r2SCAN+rVV10//rev-vdW-DF2 gives O* on Si-terminated NiSi$_2$(111) (* = surface-bound atom) (remark: the same calculation in rev-vdW-DF2 missed its lab check) a ΔE$_f$ [H$_2$O(g)/H$_2$(g) reference] of -0.01 eV.
r2SCAN+rVV10 predicts that a slab model of the tetragonal ZrO$_2$ (112) surface (P42/nmc, free-standing, 8 cation layers) (indexing cell 3.6 Å × 3.6 Å × 5.2 Å, NH$_3$ uptake of 1 per 37 Å² per side) (remark: not checked against measurements; it may have no barrier to the lower form; sensitive to the arrangement of H; only metastable) has an average bond length in cation layer 1 from the surface with the higher vacuum level of 2.104 Å, an average bond length in cation layer 2 from the surface with the higher vacuum level of 2.119 Å, an average bond length in cation layer 3 from the surface with the higher vacuum level of 2.180 Å, an average bond length in cation layer 4 from the surface with the higher vacuum level of 2.145 Å, an average bond length in cation layer 5 from the surface with the higher vacuum level of 2.150 Å and an average bond length in cation layer 6 from the surface with the higher vacuum level of 2.169 Å.
scalar-relativistic PBE0 gives an isolated system of one neutral carbon atom and one neutral iron atom (zero of energy at infinitely separated atoms, lowest electronic state obtained) (remark: not checked against measurements) a pair potential V(r) at r = 0.35 Å of 897.5 eV, a pair potential V(r) at r = 0.4 Å of 642.3 eV, a pair potential V(r) at r = 0.45 Å of 467.5 eV, a pair potential V(r) at r = 0.5 Å of 340.3 eV, a pair potential V(r) at r = 0.6 Å of 179.3 eV and a pair potential V(r) at r = 0.7 Å of 94.18 eV.
r2SCAN-D4//ωB97X-D3(BJ) predicts that the gas-phase ion-pair formation e⁻ + WF5(NEt2) → WF4(NEt2)⁺ + F⁻ + e⁻ (remark: not checked against measurements) has a thermochemical threshold at 0 K of 8.79 eV.